Simulation summary

When a (001)-oriented monoclinic Ta10Nb surface [C2/m] (14.2 Å thin film) is calculated with DFT-r2SCAN, the work function φ is 3.7 eV.
We ran MACE-MPA-0 (machine-learned potential) on monoclinic PbCdOCl2 [P21/c] and found that its formation energy is -1.3 eV per atom.
When a two-dimensional (2D) nanosheet of rhombohedral Na2HfI6 [R-3] (2L) is calculated with PET-OMat-S+D3(BJ) (machine-learned potential), the cleavage energy is 0.2 J/m2.
When a (100)-oriented tetragonal Sc3Pd2 surface [P4/mbm] (10.9 Å thin film) is calculated with HSE12, the DOS near E_F (about ±0.2 eV) is 0.480 states/eV per atom.
When a (11-20)-oriented trigonal LaAlSi2 surface [P-3m1] (10.4 Å thin film) is calculated with DFT-HSE06 (remark: doubtful: it includes the strain energy of another functional's geometry), the γ_surf is 1.0 J/m2.
We ran MACE-MPA-0 (machine-learned potential) on a neutral Cu-on-Ni antisite in NiCu3 [I4/mmm] (32-atom cell, Cu-rich) and found that its defect formation energy is 0.0 eV.
When orthorhombic Mn2FePdNi8 [Amm2] is calculated with DFT-r2SCAN, the lattice parameter a is 3.551 Å, the unit-cell parameter b is 5.084 Å and the c is 15.28 Å.
We ran DFT-r2SCAN on In substituting for Mg in MgSc3Au2 [Pmc21] (1 in 4) and found that its substitution energy is -0.2 eV.